C-type yttria, pair made of F incorporated on the O sublattice and Hf incorporated on the Y sublattice, charge -1, spin 1/2, on the Y site with 6 O at a mean 2.28 Å, about C1 symmetry, nucleus: Hf with 5 O at 2.05 to 2.43 Å, part of the defect, 3.96 Å from the atom with the most spin by PBEsol on HSE06 geometries => net spin on the atom (in its Voronoi cell) 0.007 electrons
gallium arsenide, Na incorporated on the Ga sublattice, charge -1, spin 1/2, about C3v symmetry, nucleus: As with 3 Ga at 2.44 Å and 1 Na at 2.68 Å, with the most spin by r2SCAN on HSE06 geometries (remark: rough, as it's sensitive to the k-mesh) => quadrupole coupling eQVzz/h of ⁷⁵As 42.4 MHz